When monoclinic MoVAs₃ [C2/m] is calculated with PBE, the magnetic moment per atom is 0.0 μB/atom.
We ran PBEsol on cubic MnS₂ [Fd3̄m] and found that its magnetic moment per atom is 0.9 μB/atom.